Computed values

formula  space group  functional  result
MgCrP4O12  C2/c  r²SCAN+U  quadrupole coupling size (Cr) 26.0 MHz; highest NQR line (Cr) 13.1 MHz
CmRuCu  Imma, No. 74  DFT-r2SCAN  quadrupole coupling size (Cu) 29.1 MHz; highest NQR line (Cu) 14.6 MHz
ZnIrLaGe2  I-4m2, No. 119  DFT-r2SCAN  quadrupole coupling size (Zn) 0.813 MHz; highest NQR line (Zn) 0.244 MHz; field gradient Vzz (Ge) 6.79 ×10²¹ V/m²; field gradient's asymmetry (Ge) 0.68; quadrupole coupling size (Ge) 32.2 MHz; highest NQR line (Ge) 5.16 MHz
C5H11CuNO7S  P21, No. 4  r²SCAN+rVV10  quadrupole coupling size (Cu) 79.5 MHz; highest NQR line (Cu) 39.9 MHz; field gradient Vzz (S) -28.0 ×10²¹ V/m²; field gradient's asymmetry (S) 0.63; quadrupole coupling size (S) 46.9 MHz; highest NQR line (S) 25.0 MHz
Nb2CuTe4  C2/m, No. 12  DFT-r2SCAN  quadrupole coupling size (Nb) 30.8 MHz; highest NQR line (Nb) 5.06 MHz
Pt9Pd2Ru  P4/mmm, No. 123  DFT-r2SCAN  quadrupole coupling size (Pd) 10.6 MHz; highest NQR line (Pd) 3.16 MHz
NpKGeBr6  P-31c, No. 163  r²SCAN+U  quadrupole coupling size (Ge) 2.67 MHz; highest NQR line (Ge) 0.445 MHz; field gradient Vzz (Br) -12.8 ×10²¹ V/m²; field gradient's asymmetry (Br) 0.98; quadrupole coupling size (Br) 95.5 MHz; highest NQR line (Br) 54.9 MHz
Bi2SrBa2  P4/mbm, No. 127  r²SCAN+rVV10  quadrupole coupling size (Sr) 103 MHz; highest NQR line (Sr) 17.1 MHz; field gradient Vzz (Bi) -24.6 ×10²¹ V/m²; field gradient's asymmetry (Bi) 0.07; quadrupole coupling size (Bi) 251 MHz; highest NQR line (Bi) 41.9 MHz
Al3Cu6PdLa2  P2/m, No. 10  DFT-r2SCAN  quadrupole coupling size (Pd) 134 MHz; highest NQR line (Pd) 36.8 MHz
Cu2Mn2Ca3Sb4  P-3m1, No. 164  DFT-r2SCAN  quadrupole coupling size (Cu) 35.7 MHz; highest NQR line (Cu) 17.8 MHz
RbF·H2O  Pnma, No. 62  DFT-r2SCAN  quadrupole coupling size (O) 7.43 MHz; highest NQR line (O) 2.00 MHz; field gradient Vzz (H) 3.05 ×10²¹ V/m²; field gradient's asymmetry (H) 0.13; quadrupole coupling size (H) 0.211 MHz; highest NQR line (H) 0.165 MHz
BiMgSrI  R-3m, No. 166  r²SCAN+rVV10  quadrupole coupling size (Mg) 0.207 MHz; highest NQR line (Mg) 0.062 MHz; field gradient Vzz (Bi) 0.68 ×10²¹ V/m²; field gradient's asymmetry (Bi) 0.00; quadrupole coupling size (Bi) 6.98 MHz; highest NQR line (Bi) 1.16 MHz